[optB88-vdW] sinoite (Si2N2O), applied [001]–[100] shear of +2.25%: calculated band gap = 5.01 eV
[DFT (PBEsol)] K2CdZrO4 (space group I-4, no. 82): calculated band gap = 2.69 eV
[DFT (PBEsol)] CuHg2AlSeS3 (space group Cm, no. 8): S-wave velocity of the polycrystalline material = 1.866 km s⁻¹, θD from elastic constants = 222.4 K
[HISS] Nb5Rh (space group P2/m, no. 10): mean atomic volume = 16.9 Å3/atom
[r2SCAN meta-GGA] LaZnGa (space group Imm2, no. 44): electronic density of states near the Fermi level (within about 0.2 eV) = 0.461 states/eV per atom, isotropically averaged Drude plasma energy = 1.666 eV, bulk resistivity × MFP, directional mean = 58.92 10⁻¹⁶ Ω m²
[DFT (PBEsol)] RbAgInF6 (space group C2, no. 5): formation enthalpy = -2.08 eV atom⁻¹
[r2SCAN+D4] ZnAlBO4 (space group I-4, no. 82), +1.6% (001) biaxial strain: lowest zone-center optical phonon frequency (negative if imaginary) = 181.8 cm^-1, ⟨ε∞⟩ = 2.985, directionally averaged long-wavelength refractive index = 1.728, ne − no = -0.013
[DFT (PBEsol)] BaZnGa2Al (space group I-4m2, no. 119): elastic stiffness coefficient c33 = 93.26 GPa, elastic stiffness coefficient c44 = 54.33 GPa, isotropically averaged Drude plasma energy = 4.663 eV, intraband plasma frequency ωp (E ∥ ab) = 4.909 eV, bare c-axis plasma frequency ωp,c = 4.127 eV, bulk resistivity × MFP, directional mean = 17.23 10⁻¹⁶ Ω m²
[DFT (PBEsol)] AuBiS2 (space group R-3m): elastic stiffness coefficient c13 = 57.64 GPa, elastic stiffness coefficient c33 = 157.4 GPa, elastic stiffness coefficient c44 = 4.22 GPa, VRH Poisson's ratio = 0.418, vL (polycrystal) = 3.024 km s⁻¹, S-wave velocity of the polycrystalline material = 1.133 km s⁻¹
[HSE06 hybrid DFT] Mg2Pd (space group P-3m1, no. 164): calculated band gap = 0.00 eV
[HSE06 hybrid DFT] pyrite-type SnO2 (space group Pa-3, no. 205): calculated band gap = 2.67 eV [experimental value: SnO2 (rutile, P42/mnm): band gap 3.7 eV]
[rVV10] V2Se (space group P4/nmm): formation enthalpy = -0.39 eV atom⁻¹